DFT results

Compound & Case & Method & Remark & ¹⁷O C_Q [MHz] & Asymmetry parameter η of the electric field gradient tensor \\
\hline
amorphous form of InGaZnO$_{4}$ & O atom (bonded to 2 Ga and 1 Zn; 3.32 Å from the defect) at an O vacancy holding one H (charge -1; as H on metal; the missing O was bonded to 1 In and 2 Zn; nearest metals Zn at 1.9 Å, In at 2.2 Å, Zn at 2.4 Å, Ga at 3.0 Å and Zn at 3.5 Å) & r²SCAN & such values missed their lab check; a learned potential made the glass; metals trap two of the electrons, and in HSE06 such forms are almost never as stable as charge +1 & 6.02 & 0.03 \\